Compound & Symmetry & Case & Functional & Result \\
\hline
TiPdIn & - & (10$\bar{1}$0)-cut slab, about 8 Å thick, with gallium in place of the outermost indium & TM & calculated band gap 0.00 eV \\
MgPd$_2$Zn & P4/mmm & - & PET-OMat-S (machine-learned potential) & elastic constant C44 67.79 GPa; Poisson's ratio (Hill average) 0.315; longitudinal speed of sound in a polycrystal 4.674 km/s; transverse speed of sound in a polycrystal 2.429 km/s; elastic Debye temperature 326.9 K \\